Simulation summary

When Sr2NiCu (R3m) is calculated with r2SCAN, the bulk modulus is 26 GPa.

We ran PBEsol+D3(BJ) on SrCu (R-3m) (-2% uniaxial strain along [0001]) and found that its density of states within about 0.2 eV of the Fermi level is 0.564 states/eV per atom and its mean Fermi velocity is 4.839 10⁵ m/s.

We ran HISS on HfNbFe (Imma) and found that its density of states within about 0.2 eV of the Fermi level is 0.526 states/eV per atom.

We ran r2SCAN+D3(BJ) on gamma-InSe ([1-100] axis strained uniaxially by -1%) and found that its lowest optical phonon at the zone centre (negative if imaginary) is 40.26 cm⁻¹.

When Bi2Te5 (C2/m) is calculated with r2SCAN+D3(BJ), the density of states within about 0.2 eV of the Fermi level is 0.099 states/eV per atom.

We ran r2SCAN on LiInSn2O6 (R3) and found that its electron effective mass is 0.27 electron masses.

When BeS (P-3m1) is calculated with r2SCAN+D3(BJ), the volume is 16 Å³ per atom.

We ran CHGNet 0.3.0 (machine-learned potential) on Ba2MgInZn2Ga4 (C222) (-1.5% biaxial strain in (001), no Poisson relaxation) and found that its energy relative to the unstrained cell is 3.000 meV/atom and its mean in-plane stress, positive in tension is -1.322 GPa.

When ordered Cd0.5Zn0.5Te (R3m) ([1-100]–[0001] shear strain: +2.25%) is calculated with PBEsol+D3(BJ), the calculated smallest direct gap is 0.798 eV.

When TaAlPt3 (Cmcm) is calculated with OFR2, the density of states within about 0.2 eV of the Fermi level is 0.332 states/eV per atom.

When LiLuC2O6 (R-3) (+1.6% uniaxial strain along [0001]) is calculated with PBEsol, the volume is 10 Å³ per atom.

When ordered Rb0.5K2.5P (P3m1) is calculated with PET-OMat-S+D3(BJ) (machine-learned potential) (remark: without LO-TO splitting), the highest zone-center phonon is 171 cm⁻¹.